Calculated properties

We ran rev-vdW-DF2 on the sublimation In2(C4H7O3)2(Me)4(s) → In2(C4H7O3)2(Me)4(g) (C4H7O3 has SMILES COC(=O)C(C)[O-]) (molecular crystal, space group P1, 1 formula unit per primitive cell) (remark: this method missed its lab check on differences between like compounds) and found that its change in zero-point energy on sublimation is -5.0 kJ/mol.

We ran rev-vdW-DF2 on the sublimation Hf2(C8H14NO2)2(OiPr)6(s) → Hf2(C8H14NO2)2(OiPr)6(g) (C8H14NO2 has SMILES COCCN=C(C)C=C(C)[O-]) (hypothetical molecular crystal built by substitution in the Zr analogue's structure, P-1, 1 f.u. in the primitive cell) (remark: this method missed its lab check on differences between like compounds) and found that its change in zero-point energy on sublimation is -5.2 kJ/mol.

We ran rev-vdW-DF2 on solid Zn(C8H14NO)2 (C8H14NO has SMILES CC([O-])=CC(C)=NC(C)C) (molecular crystal, space group Iba2, 4 formula units per primitive cell) (remark: this method missed its lab check on differences between like compounds) and found that its change in zero-point energy on sublimation is -5.1 kJ/mol.